Simulation summary

* FeV3(PO4)6 (R3): r2SCAN+U site-resolved magnetic moment (Fe) 4.09 μB